Computed values

GGA-PBEsol gives WMo2VO8 (space group P2/m) an average volume per atom of 10.5 Å3/atom.
r²SCAN predicts that IrSb (space group #186) has an average volume per atom of 24.8 Å3/atom.
HSE06+D3(BJ) predicts that C2H4N2S2 (space group #14) (at 2 GPa) has an average volume per atom of 10.8 Å3/atom.
GGA-PBEsol predicts that Ba2SO (space group C2/m) (P2/m order with 25% unlike pairs) has an average volume per atom of 25.2 Å3/atom.
GGA-PBEsol gives IrAu5 (space group #65) an average volume per atom of 16.5 Å3/atom.
PET-OMat-S (machine-learned potential) gives Bi5SiS5 (space group #12) an average volume per atom of 27.2 Å3/atom.
GGA-PBEsol predicts that AlB2-type BaGa2 has an average volume per atom of 27.8 Å3/atom.
MACE-MPA-0 (machine-learned potential) predicts that Pd2Al (space group #194) has an average volume per atom of 14.9 Å3/atom.